Task: estimate the r2SCAN result for cobalt at the nickel position in Ni₂O₇Sc₂ (space group Fd-3m, cubic) (1/8 substitution).
Answer: substitution energy -0.43 eV

Q: What does HSE06 give for CuScSe₂ (space group P3m1, trigonal)?
A: The shear modulus (Hill average) is 29.55 GPa, the Young's modulus (Hill average) is 77.69 GPa, the elastic constant C11 is 121.0 GPa, the elastic constant C12 is 48.81 GPa, the elastic constant C13 is 44.84 GPa and the elastic constant C33 is 110.5 GPa.

Q: What does PBEsol give for Al₄AsGaSb₄ (space group R3m, rhombohedral)?
A: The computed band gap is 0.00 eV.

Q: What does PBEsol give for Ag₃Pt (11-20) (space group R-3m, rhombohedral) (4.2-Å-thick slab)?
A: The surface energy is 1.53 J/m2.